Simulation summary

DFT-PBEsol gives ordered GaP0.5Sb0.5 (P3m1) a formation energy of -0.17 eV per atom.
HSE06@PBE predicts that an ordered Mg0.5Cd0.25Zn0.25O(110) slab (P4mm) (8.9 Å film) has a calculated smallest valence-to-conduction band gap at the same k-point of 3.112 eV.
DFT-PBE predicts that the (001) surface of PdBiSb (P-1) (6.3 Å film) has a ⟨dNN⟩ of 2.779 angstrom, a geometric slab thickness excluding atomic radii of 4.324 angstrom and a shortest interatomic distance of 2.754 angstrom.
PBE+D3(BJ) predicts that a tellurium-for-bromine substitution (Te_Br) in ordered TiNCl0.5Br0.5 (Pmm2) (1 in 4) (remark: doubtful: the moment doesn't fit the electron count, so bands are partly filled on this k-mesh) has a net spin magnetization integrated over the cell of 0.516 μB and a max. atomic spin moment ms of 0.151 μB.
DFT-PBE predicts that a phosphorus-for-nitrogen substitution (P_N) in Zr3CN (R3c) (1 in 6) (remark: doubtful: it includes the strain energy of another functional's geometry) has a substitutional energy of 1.49 eV.
rev-vdW-DF2 gives a KSbSe2(001) slab (P2/c) (6.3 Å film) an IP of 5.00 eV.
DFT (r2SCAN) predicts that the (110) surface of rock-salt TaC (Fm-3m) (14.1 Å film) has a ⟨dNN⟩ of 2.177 angstrom, a geometric slab thickness excluding atomic radii of 12.62 angstrom and a shortest interatomic distance of 2.090 angstrom.
DFT-PBEsol predicts that a sulfur-for-nitrogen substitution (S_N) (next to 3 V and 3 Zr) in V2ZrCN2 (P3m1) (25% S) has a density of states within about 0.4 eV of the Fermi energy of 0.607 states/eV per atom.
HSE06@PBE gives the (11-20) surface of CdMgS2 (P3m1) (8.2 Å film) a conduction band minimum below the vacuum level of 3.55 eV.
DFT-PBE gives a sulfur-for-chlorine substitution (S_Cl) in Mg2PCl (R3m) (under +1.2% of biaxial strain in the (0001) plane (on the ordered crystal's own axes), 1 in 7) a length of lattice vector a of 4.302 angstrom, a c of 19.79 angstrom, a mean dopant–neighbour distance over the 4 closest atoms of 2.502 angstrom and a volumetric strain based on volume per atom of 0.555 %.
DFT (r2SCAN) predicts that an InAu2Sc(110) slab (Fm-3m) (4.7 Å film) has a density of states within about 0.2 eV of the Fermi energy of 0.649 states/eV per atom.
AM05 predicts that a potassium-for-silver substitution (K_Ag) in AuAgF4 (Fmmm) (1 in 4) (remark: doubtful: it includes the strain energy of another functional's geometry) has a substitutional energy of -4.18 eV.